Computed values

amorphous In-Ga-Zn oxide (In:Ga:Zn = 4:1:1), O atom (neighbours In at 2.13 Å (which has 6 O), In at 2.14 Å (6 O), In at 2.21 Å (6 O)), defect-free, quenched sample 1, 1 eV broadening, energy scale calibrated to ZnO's measured peak by LAK with a full core hole on r2SCAN geometries (remark: not checked against measurements; a learned potential made the glass) -> peak absorption cross section at the oxygen K edge (1st peak out of 2) 1.05 Mb, X-ray absorption cross-section σ at the 2nd of 2 O K-edge peaks 0.80 Mb
Si3H8* → SiH3SiH2SiH2* + H* step on CsCl-type RuSi(110) with Ru/Si termination and a tmm precoverage of 2.1 nm⁻², 0.97 nm² cell, tmm: trimethylenemethane by harmonic transition-state theory on rev-vdW-DF2 (remark: this method missed its lab check on clean surfaces' barriers) -> log10 of the reactive sticking coefficient at 300 °C, neglecting site blocking by the layer 0.0
gas-phase ligand-exchange reaction RuCl4 + SiH(CH3)3 → RuHCl3 + SiCl(CH3)3 by ωB97M-V//ωB97X-D3(BJ) (remark: not checked against measurements; a ground state's spin is unsure) -> H(products) − H(reactants) at 298 K -102.5 kJ mol⁻¹, ΔG_rxn (100 °C, 1 bar) -106.0 kJ mol⁻¹, ΔG_rxn (200 °C, 1 bar) -107.4 kJ mol⁻¹, ΔG_rxn (300 °C, 1 bar) -109.0 kJ mol⁻¹, ΔG_rxn (400 °C, 1 bar) -110.6 kJ mol⁻¹
amorphous In-Ga-Zn oxide (In:Ga:Zn = 2:1:3), Zn atom (bonded to 4 O; 2.31 Å from the defect) at an O vacancy holding two H (charge +2; as one H on metal and a hydroxyl; the missing O was bonded to 4 In; nearest metals In at 2.2 Å, In at 2.2 Å, In at 2.5 Å, Zn at 3.0 Å and In at 3.1 Å) by DFT-r2SCAN (remark: not checked against measurements; a learned potential made the glass; includes a lasting rearrangement of the glass; without the cell's charged background, about 0.2 eV higher per unit of positive charge; with the core hole its sign may differ) -> initial-state Zn 1s core-level shift (CLS) from the mean Zn binding energy in the defect-free film -0.04 eV, initial-state zinc 1s core-electron binding energy minus that of the same atom without the defect 0.04 eV